Calculated properties

We ran r2SCAN+rVV10 on an F atom (bonded to Mo; 2.7 Å above the adsorbate-free surface's top heavy atom) of intact adsorbed MoF6 on clean TiN(100) slab (coverage 0.86 per nm²) and found that its length of the F–Mo bond is 1.90 Å.
We ran r2SCAN+rVV10 on an F atom (in F5Mo; bonded to Mo; one of 2 alike) of the adsorbed product of the step MoF6 → MoF5* + F* on bare alpha-Al2O3 (0001) (coverage 0.73 per nm²) (remark: the product may have lower forms) and found that its length of the F–Mo bond is 1.84 Å and its height relative to the topmost heavy atom of the surface before adsorption is 3.1 Å.
When an F atom (bonded to Mo, and to Hf of the surface; one of 3 alike) of intact adsorbed MoF6 on hydroxylated monoclinic HfO2 (-111) facet with 2.3 terminal OH and 2.3 μ-OH groups per nm² (coverage 0.76 per nm²) is calculated with r2SCAN+rVV10 (remark: partly dissociated, with a bond stretched by over 18%), the length of the F–Mo bond is 2.13 Å, the F–Hf(surf) bond length is 2.08 Å and the height relative to the topmost heavy atom of the surface before adsorption is 0.5 Å.